According to r2SCAN, Mn5Ir3 (space group P-4m2, #115) has a self-consistent anisotropy field Ba at the r2SCAN level of 22.3 T, a self-consistent r2SCAN magnetic hardness parameter of 5.64, a theoretical limit of the maximum energy product (self-consistent r2SCAN) of 24 kJ/m³ and a r²SCAN-calculated μ_0M_s of 0.35 T.